Calculated properties

Q: What does SCAN+rVV10 give for the (001) surface of Ta2WGe6 (C222) (6.7 Å film)?
A: The electronic density of states near the Fermi level (within about 0.2 eV) is 0.754 states/eV per atom.

Task: estimate the BLYP result for Al₃Ru₂ (I4/mmm).
Answer: electronic density of states near the Fermi level (within about 0.2 eV) 0.276 states/eV per atom

Q: What does DFT-r2SCAN give for a (11-20)-oriented surface of IrLaGe (P6₃/mmc) (film thickness 4.3 Å) (remark: doubtful)?
A: The electronic density of states near the Fermi level (within about 0.2 eV) is 0.503 states/eV per atom.

Q: What does optB88-vdW give for Pt₂ZrSe₄Te₂ (Cm)?
A: The electronic density of states near the Fermi level (within about 0.2 eV) is 0.178 states/eV per atom.

Q: What does HSE12s+SOC give for a (11-20)-oriented surface of InPd₂Sr (R-3m) (film thickness 11.5 Å)?
A: The electronic density of states near the Fermi level (within about 0.2 eV) is 0.444 states/eV per atom.

Q: What does WC give for ZnY₅ (P4/mmm)?
A: The electronic density of states near the Fermi level (within about 0.2 eV) is 1.298 states/eV per atom.

Task: estimate the DFT-HSE06 result for a (010)-oriented surface of Sc₅S₆ (C2/m) (film thickness 10.9 Å).
Answer: electronic density of states near the Fermi level (within about 0.2 eV) 0.356 states/eV per atom

Q: What does DFT-HSE06 give for a (100)-oriented surface of Ir₂SrSi₂ (I4/mmm) (film thickness 12.3 Å)?
A: The electronic density of states near the Fermi level (within about 0.2 eV) is 0.352 states/eV per atom.

Task: estimate the DFT-HSE06 result for a (110)-oriented surface of Al₅Ta₄ (I4/mmm) (film thickness 12.5 Å).
Answer: electronic density of states near the Fermi level (within about 0.2 eV) 0.317 states/eV per atom

Q: What does DFT (LDA) give for a (110) film of Zr2MoCu (about 7 Å thick)?
A: The electronic density of states near the Fermi level (within about 0.2 eV) is 1.096 states/eV per atom.

Task: estimate the DFT-PBEsol result for the (110) surface of Zr5Zn (P4/mmm) (4.5 Å film).
Answer: electronic density of states near the Fermi level (within about 0.2 eV) 1.274 states/eV per atom

Q: What does r2SCAN+SOC give for a (100)-oriented surface of Bi₂In₃Ca (C2/c) (film thickness 10.6 Å) (remark: doubtful)?
A: The electronic density of states near the Fermi level (within about 0.2 eV) is 0.409 states/eV per atom.

Q: What does DFT-r2SCAN give for a (11-20)-oriented surface of AlTi₄SiC₂ (P-6m2) (film thickness 6.1 Å)?
A: The electronic density of states near the Fermi level (within about 0.2 eV) is 0.634 states/eV per atom.

Q: What does DFT-r2SCAN give for a (100) film of CaMg2Cu4 (about 8 Å thick (on the ordered crystal's own axes), with Ag for the outermost Cu) (remark: doubtful)?
A: The electronic density of states near the Fermi level (within about 0.2 eV) is 0.299 states/eV per atom.

Q: What does LDA (VWN) give for a (110)-oriented surface of Ni₅As (C2/m) (film thickness 8.1 Å)?
A: The electronic density of states near the Fermi level (within about 0.2 eV) is 1.509 states/eV per atom.

Q: What does DFT-r2SCAN give for the (001) surface of YbPtGe (Pnma) (7.4 Å film) (remark: doubtful)?
A: The electronic density of states near the Fermi level (within about 0.2 eV) is 2.309 states/eV per atom.

Task: estimate the DFT-r2SCAN result for the (10-10) surface of SrPt3Si2 (P63/mmc) (7.2 Å film).
Answer: electronic density of states near the Fermi level (within about 0.2 eV) 0.424 states/eV per atom

Q: What does DFT-PBEsol give for the (110) surface of C54 TiSi2 (Fddd) (8.2 Å film)?
A: The electronic density of states near the Fermi level (within about 0.2 eV) is 0.585 states/eV per atom.

Task: estimate the r2SCAN+SOC result for Sn₂Ag₂Ba₃ (C2/m).
Answer: electronic density of states near the Fermi level (within about 0.2 eV) 0.567 states/eV per atom

Task: estimate the DFT-HSE06 result for the (10-10) surface of ZrNiGe (P63mc) (3.5 Å film).
Answer: electronic density of states near the Fermi level (within about 0.2 eV) 0.808 states/eV per atom

Task: estimate the WC result for a (010)-oriented film of AlGa₂Ru₃ (approximately 13 Å thick, {110} in cubic notation, with indium replacing the outermost gallium).
Answer: electronic density of states near the Fermi level (within about 0.2 eV) 0.970 states/eV per atom

Task: estimate the DFT-HSE06 result for a (001)-oriented surface of Cu₅Pt₆As (Immm) (film thickness 11.8 Å).
Answer: electronic density of states near the Fermi level (within about 0.2 eV) 0.342 states/eV per atom

Q: What does LDA+SOC give for the (010) surface of AuAl (Pnma) (5.3 Å film)?
A: The electronic density of states near the Fermi level (within about 0.2 eV) is 0.316 states/eV per atom.

Task: estimate the DFT-r2SCAN result for a (010)-oriented surface of GaZn₂Ir₃ (Cmmm) (film thickness 12.7 Å).
Answer: electronic density of states near the Fermi level (within about 0.2 eV) 0.629 states/eV per atom

Q: What does DFT-r2SCAN give for a (110)-oriented film of InPt₂Sc (thickness ≈ 7 Å, Cd substituted for the outermost In)?
A: The electronic density of states near the Fermi level (within about 0.2 eV) is 0.329 states/eV per atom.

Task: estimate the DFT-PBEsol result for a (110)-oriented surface of PdV (Pnma) (film thickness 7.9 Å).
Answer: electronic density of states near the Fermi level (within about 0.2 eV) 1.256 states/eV per atom

Task: estimate the r2SCAN+rVV10 result for a (10-10)-oriented film of TlYMg (with a thickness of about 13 Å).
Answer: electronic density of states near the Fermi level (within about 0.2 eV) 0.570 states/eV per atom

Q: What does DFT-PBEsol give for the (10-10) surface of Cs2BiF6 (P-3m1) (22.4 Å film) (remark: doubtful: the average over energy may be far from the value at the Fermi level itself, and can even change the other way)?
A: The electronic density of states near the Fermi level (within about 0.2 eV) is 0.560 states/eV per atom.

Task: estimate the r2SCAN+rVV10 result for the (010) surface of CaNi2In2 (C2/m) (11.9 Å film).
Answer: electronic density of states near the Fermi level (within about 0.2 eV) 0.682 states/eV per atom

Q: What does DFT-HSE06 give for a (110)-oriented film of AlZnIr₂ (with a thickness of about 13 Å) (remark: doubtful)?
A: The electronic density of states near the Fermi level (within about 0.2 eV) is 0.305 states/eV per atom.

Q: What does DFT-PBEsol give for Al₄AgCo₂ (R3m)?
A: The electronic density of states near the Fermi level (within about 0.2 eV) is 0.650 states/eV per atom, the spin polarization near the Fermi level is -32.05 % and the highest spin magnetic moment among all atomic sites is 0.907 Bohr magnetons.

Q: What does OFR2 give for a (110)-oriented surface of AlRu₂W (P4/mmm) (film thickness 8.4 Å)?
A: The electronic density of states near the Fermi level (within about 0.2 eV) is 0.808 states/eV per atom.